First-principles data

PBEsol on HSE06 geometries predicts that a pair made of hydrogen in an interstitial position and a substitutional lithium impurity at the gallium site (H_i–Li_Ga) in hexagonal GaN (charge 0, spin 1/2, about Cs symmetry, nucleus: N with 3 Ga at 1.94 to 1.98 Å and 1 Li at 2.12 Å, with the most spin) has an a_iso(¹⁴N) of 11.2 MHz, an axial part b of the ¹⁴N hyperfine interaction (A∥ = a_iso + 2b) of 19.0 MHz, a ¹⁴N quadrupole coupling constant e²qQ/h of 1.16 MHz and a Voronoi atomic spin population ρ of 0.411 electrons. DFT-r2SCAN predicts that an O atom (bonded to 1 In and 3 Zn; 3.46 Å from the defect) at interstitial H (charge +1; as a hydroxyl; nearest metals Zn at 2.3 Å, Zn at 2.4 Å, Zn at 2.8 Å, Zn at 2.8 Å and Zn at 2.8 Å) in a-InZnO (In:Zn = 1:5) (remark: such values missed their lab check; a learned potential made the glass) has a nuclear quadrupole coupling constant C_Q of ¹⁷O of 1.38 MHz and an asymmetry parameter η of the electric field gradient tensor of 0.59. DFT-r2SCAN predicts that amorphous Ni50Ta50 with one Ta atom replaced by K (average over sites) (remark: a learned potential made the glass) has a QTAIM charge of K of 0.43 e, a Bader volume of K of 12.9 Å3, a magnetic moment of K of 0 μB and a nearest-neighbor distance of K of 2.59 Å. ωB97M-V//ωB97X-D3(BJ) gives gaseous CoCp(CO)(OH2) (name: aqua(carbonyl)(cyclopentadienyl)cobalt) (remark: a ground state's spin is unsure) a spin multiplicity of the ground state of 3. r2SCAN on HSE06 geometries gives a substitutional tungsten impurity at the aluminum site (W_Al) in wurtzite AlN (charge +1, spin 1, about C3v symmetry, nucleus: Al with 4 N at 1.87 to 1.90 Å, 3.19 Å from the atom with the most spin, mean of 6 alike) an e²qQ/h of ²⁷Al of 3.59 MHz and a Voronoi atomic spin population ρ of 0.011 electrons. rev-vdW-DF2 gives an adlayer of ZrCp on Al-terminated D023-ZrAl3(110) (slab cell with a surface area of 1.47 nm²) (remark: not checked against measurements; a forced packing, past saturation) a ΔEf per adsorbate at 4.8 nm^-2 vs. Zr(s), CH4(g), H2(g), mean of 4.47 eV and a ΔEf per adsorbate at 5.4 nm^-2 vs. Zr(s), CH4(g), H2(g), mean of 4.80 eV. HSE06 (partly with r2SCAN force constants) + T-matrix and Boltzmann transport predicts that Ga on Zr's site in monoclinic ZrO2 (P21/c) (charge -1, no free-carrier scattering, 1e20 defects/cm³, axes a < b < c) (remark: the same calculation in r2SCAN missed its lab check on dopants that give free carriers; the defect's scattering is probably a little low; the host's anharmonic force constants fit less well than usual) has a κL along b at 300 K of 9.84 W/(m·K). RPBE gives a single Zn adatom at a close-packed step on the V(110) surface (remark: the program warned about an electronic state) an energy change for attachment to the step from the lower terrace, relative to the terrace site of -0.283 eV. DFT-HSE06 gives a pair made of a substitutional silicon impurity at the gallium site and a substitutional beryllium impurity at the gallium site (Si_Ga–Be_Ga) in monoclinic Ga2O3 (charge +1, spin 1/2, on the Ga site with 4 O at a mean 1.84 Å and the Ga site with 4 O at a mean 1.84 Å, about Cs symmetry, nucleus: Be with 3 O at 1.60 to 1.64 Å, part of the defect, 2.04 Å from the atom with the most spin) an A_iso(⁹Be) of 1.74 MHz, a dipolar hyperfine coupling constant T of ⁹Be (A∥ = a_iso + 2T) of -0.93 MHz, a CQ(⁹Be) of 1.49 MHz, a ηQ of 0.02, a Voronoi atomic spin population ρ of -0.006 electrons and a Ns↑ − Ns↓ in the atom's PAW sphere of -0.001 electrons. PBEsol on HSE06 geometries predicts that a pair made of a substitutional nitrogen impurity at the oxygen site and a substitutional nitrogen impurity at the oxygen site (N_O–N_O) in HfO2 (No. 29) (charge -1, spin 1/2, on the O site with 3 Hf at a mean 2.10 Å and the O site with 4 Hf at a mean 2.18 Å, about C1 symmetry, nucleus: N with 3 Hf at 2.10 to 2.17 Å, part of the defect and with the most spin) (remark: this charge is never the stable one; the electron may be partly the host's own) has an a_iso(¹⁴N) of 15.1 MHz, an axial part b of the ¹⁴N hyperfine interaction (A∥ = a_iso + 2b) of 31.7 MHz, a ¹⁴N quadrupole coupling constant e²qQ/h of 5.34 MHz and a Voronoi atomic spin population ρ of 0.715 electrons. r2SCAN with HSE06 band edges gives Pb on Mg's site in MgAl2O4 spinel (Fd-3m) (remark: a further charge may be stable) a most positive stable charge state of 2 e and a lowest stable charge state of 0.00 e. HISS + one-dimensional multiphonon theory with HSE06 coupling predicts that a substitutional rhenium impurity at the tungsten site (Re_W) in 2H-WSe2 (No. 194) (overall spin moment 1 μB when the defect charge is 0, 0 μB when it is -1) (remark: a lower electronic state was found; such values missed their lab check badly, and real capture can be far faster) has an electron-capture cross section of the 0 charge state at 300 K, direct multiphonon process of 8.2e-15 cm². LAK on r2SCAN geometries predicts that an O atom (bonded to 1 In, 1 Ga and 1 Zn at 1.80 to 2.09 Å) in amorphous phase of In-Ga-Zn-O with 2:1:3 cation stoichiometry (quenched, defect-free, sample ID 5) (remark: such values missed their lab check; a learned potential made the glass) has a nuclear quadrupole coupling constant C_Q of ¹⁷O of 4.58 MHz. r2SCAN molecular dynamics gives the recoil ejection of SiF from the surface of α-quartz SiO2(0001), bare surface closed by siloxane (Si–O–Si) bridges, with HF added at 0.7 per nm² (one run with SiF recoiling as a unit at an initial 23.94 eV along the outward normal, bound to the surface by 3 Si–O bonds, its Si starting 1.52 Å below the uppermost atom, 1.44 nm² supercell at 0 K) a spin magnetic moment within the atom-centered spheres of the SiF at 5.48 fs into the trajectory of 0.00 μB, a spin magnetic moment within the atom-centered spheres of the SiF at 11.2 fs into the trajectory of 0.00 μB, a spin magnetic moment within the atom-centered spheres of the SiF at 18.69 fs into the trajectory of 0.38 μB, a spin magnetic moment within the atom-centered spheres of the SiF at 27.58 fs into the trajectory of 0.04 μB, a spin magnetic moment within the atom-centered spheres of the SiF at 36.5 fs into the trajectory of 0.01 μB and a spin magnetic moment within the atom-centered spheres of the SiF at 48.49 fs into the trajectory of 0.01 μB. PBE0-D3(BJ)//ωB97X-D3(BJ) predicts that the reactant complex of the gas-phase protolysis Cu(P(CH3)3)(acac) + HCOOH → Cu(P(CH3)3)(HCOO) + Hacac (singlet; Hacac: acetylacetone (enol), acac: acetylacetonate) (remark: not checked against measurements) has a relative enthalpy ΔH at 298 K (isolated reactants taken as zero) of -67.4 kJ/mol. rev-vdW-DF2//r2SCAN+rVV10 predicts that the etch reaction SnF4(s) + CH3COOH(g) → SnF3(CH3COO)(g) + HF(g) of bulk SnF4 (I4/mmm) (remark: only r2SCAN+rVV10 has a lab check's verdict) has a total reaction energy per atom removed of 1.17 eV. r2SCAN+rVV10//rev-vdW-DF2 predicts that Rh(100) slab with a CN adsorbate layer (slab cell with a surface area of 1.16 nm²) has a mean formation energy per adsorbate at 0.9 per nm², referenced to CH4(g), NH3(g) and H2(g) of 1.53 eV, a mean formation energy per adsorbate at 3.4 per nm², referenced to CH4(g), NH3(g) and H2(g) of 1.58 eV, a mean formation energy per adsorbate at 5.2 per nm², referenced to CH4(g), NH3(g) and H2(g) of 1.68 eV, a mean formation energy per adsorbate at 6.9 per nm², referenced to CH4(g), NH3(g) and H2(g) of 1.81 eV, a mean formation energy per adsorbate at 8.6 per nm², referenced to CH4(g), NH3(g) and H2(g) of 2.31 eV and a mean formation energy per adsorbate at 10.3 per nm², referenced to CH4(g), NH3(g) and H2(g) of 2.61 eV. PBEsol on rescaled r2SCAN geometries gives S trapped at a vacancy of W in WN (Pm-3m) (S next to 3 W and 3 N, host N displaced off the lattice sites, including the vacancy's formation, S taken from S2 gas, removed W referred to the pure element) (remark: not checked against measurements) a dissolution energy neglecting zero-point vibrations of 2.89 eV and an energy of solution corrected for zero-point vibrations using r2SCAN frequencies of 2.93 eV. ωB97X-D3(BJ) gives the RhF6 + SiH2I2 → RhF5I + SiH2FI ligand-exchange transition state in the gas phase (quartet path, step 2 of 2) a magnitude of the imaginary vibrational frequency of 86 cm⁻¹, a Hirshfeld group charge Q of the atoms originating from the first reactant of -0.24 e and a total spin population on the atoms of the first reactant of 2.06. DLPNO-CCSD(T)/CBS//B3LYP-D4 plus ωB97M-V/SMD solvation predicts that neutral In–As bond hydrolysis in In(OH)2(H2O)–AsH2 (InAs cluster model) in water (no further explicit waters, etchant at 1 mol/L, hydrolysis) (remark: this method missed its lab check; includes the metal's uptake of water; the metal may hold too few waters) has a complexation free energy at 25 °C (reactant complex minus separated reactants) of 7.9 kJ/mol, a Gibbs energy of TS1 with respect to the separated reactants at 25 °C, step with 2 H transfers of 124.9 kJ/mol, a free-energy change at 25 °C from the separated reactants to the intermediate with the bond unbroken and no new group besides water on the metal of 53.2 kJ/mol and a Gibbs free energy of the product complex relative to the separated reactants at 25 °C of 66.1 kJ/mol. HISS predicts that a three-coordinated Si dangling-bond site (all three neighbours O) near the interface of SiO2 on a Si(001) substrate, interface model 3 (3.6 Å into the amorphous SiO2 from interface 2, total charge 0, reaction: Si-H + NH3 → Si-NH2 + H2) (remark: one path at one site in one model; an end point may not be fully relaxed; the products have a lower arrangement; not checked against measurements) has a barrier height for the reverse reaction of 1.82 eV. RPBE on r2SCAN geometries predicts that interstitial iridium diffusion in ZrB2 (No. 191) (remark: not checked against measurements; may not be converged with the cell's size) has a transition-state solution energy of Ir, highest saddle, vs. elemental bulk Ir of 10.99 eV. HISS gives a missing titanium atom (V_Ti) in rutile TiO2 (No. 136) (overall spin moment 1 μB when the defect charge is -3, 0 μB when it is -4) (remark: one charge is never the lowest (negative U); depends on the cell's size; the host itself traps this carrier about as well; this method missed its lab check) a trap level Et − Ev (-3/-4) of 0.90 eV and a trap depth Ec − Et (-3/-4) of 3.26 eV. r2SCAN+rVV10 gives the etch step *InCl + HCl(g) → *InCl-Cl + H (on 1 As), where Cl is shared with In (HCl splitting its H-Cl bond; once the site has reacted with 1 HCl) on clean InAs(110) surface (A_cell = 1.57 nm²) (remark: not checked against measurements; a barrierless path may exist; the molecule first splits at other atoms) a barrier height referenced to an intermediate of 0.71 eV, a ΔETS vs. isolated reactants of -0.39 eV and an activation energy Ea of the reverse reaction from an intermediate of 0.54 eV. HSE06 ΔSCF on r2SCAN+rVV10 geometries predicts that a Cl atom (bonded to Zr, and to Al of the surface; one of 2 alike) of intact adsorbed ZrCl4 on clean surface of Al2O3 in the amorphous phase (at a coverage of 0.90/nm²) (remark: its lab check passed, but had no case like this; one small patch, and a learned potential made the glass; at best metastable, as a reacted form is lower) has a Cl 2p3/2 core-level binding energy (CLBE, from the surface's pre-adsorption vacuum level, aligned to one measured peak) of 205.40 eV. LAK on r2SCAN geometries predicts that a Zn atom (bonded to 4 O at 1.92 to 2.10 Å) (the higher in coupling of 2 such) in amorphous Ga-Zn oxide (Ga:Zn = 1:2) (defect-free, quenched sample 6) (remark: such values missed their lab check; a learned potential made the glass) has a nuclear quadrupole coupling constant C_Q of ⁶⁷Zn of 18.9 MHz. DFT-PBEsol predicts that the band of the rock of NH2 bonded to two Ru (one mode per cell) at the reacting site before the step NH2* → NH* + H* (earlier: NH2 is adsorbed alone) on clean Ru(0001) (1.0 nm² per periodic cell) (remark: such values missed their lab check in r2SCAN+rVV10) has a harmonic vibrational wavenumber ν̃ of 617 cm⁻¹. rev-vdW-DF2 gives Ir(CH2CHCH2)(CO)3* → Ir(CH2CHCH)(CO)3* + H* on Ir(211) precovered with 5.5 H/nm² (slab cell with a surface area of 1.82 nm²) (remark: this method missed its lab check on clean surfaces' barriers; an adsorbed state may be short-lived; it may split as it lands) an activation barrier relative to the adsorbed reactant of 0.71 eV. DFT-r2SCAN gives an ordered alloy with Rh substituting for 1 of 16 Mo atoms in Mo (No. 229) (neutral Mo15Rh supercell, space group Pm-3m, uniaxial tension along [100], transverse stresses relaxed) a transverse strain along [010] at 1% tensile strain of -0.3 %, a transverse strain along [010] at 2.5% tensile strain of -0.7 %, a transverse strain along [010] at 5% tensile strain of -1.3 %, a transverse strain along [010] at 7.5% tensile strain of -2.0 %, a transverse strain along [010] at 10% tensile strain of -2.8 % and a transverse strain along [010] at 11.2% tensile strain of -3.2 %. rev-vdW-DF2 predicts that the reaction SiH3CH3* → SiH2CH3* + H* on Ni/Si-terminated NiSi(111) precovered with 1.9 (Cp) per nm² (1.54 nm² cell) (remark: this method missed its lab check on clean surfaces' barriers; an adsorbed state may be short-lived) has an activation barrier relative to the adsorbed reactant of 0.23 eV. DD-PBE0 on HSE06 geometries predicts that Pt on Si's site in 4H-SiC (P63mc) (4H polytype, charge +1, spin 1/2, on the hexagonal site of Si, about Cs symmetry, nucleus: C with 4 Si at 1.88 to 1.89 Å, 4.79 Å from the atom with the most spin) has an A_iso(¹³C) of 10.6 MHz, a ¹³C anisotropic hyperfine parameter b (A∥ = a + 2b) of 2.34 MHz and a Voronoi atomic spin population ρ of 0.022 electrons. ωB97M-V/SMD//B3LYP-D4 gives the first intermediate in the aqueous cleavage of the Ge-Ge bond of Ge(OGeH3)3-GeH3 (a cluster model of germanium under its native oxide) by HF (3 further explicit waters, etchant at 1 mol/L, associative path; at this point: adduct) a Ge–Ge(leaving group) Wiberg bond index of 0.89, an intrinsic atomic orbital (IAO) charge on the Ge center of 1.34 e, an IAO charge q(Ge) of the leaving atom of 0.24 e and a Wiberg bond index of the newly formed Ge–F bond of 0.36.